DFT results

| compound | space group | system | theory | quadrupole coupling eQVzz/h of ⁶⁹Ga [MHz] | net spin on the atom (in its Voronoi cell) [electrons] |
|---|---|---|---|---|---|
| alpha-gallium mononitride | - | Ga antisite on the N site (Ga_N), charge -1, spin 1/2, about Cs symmetry, nucleus: Ga with 3 N at 1.93 to 1.96 Å and 1 Ga at 2.26 Å, 2.26 Å from the atom with the most spin | PBEsol on HSE06 geometries | -7.63 | 0.138 |
| beta-Ga2O3 | C2/m | Co on Ga's site, charge -1, spin 3/2, on the Ga site with 6 O at a mean 2.00 Å, about Cs symmetry, nucleus: Ga with 4 O at 1.84 Å, 3.44 Å from the atom with the most spin, mean of 2 alike | DD-PBE0 on HSE06 geometries | -15.5 | 0.002 |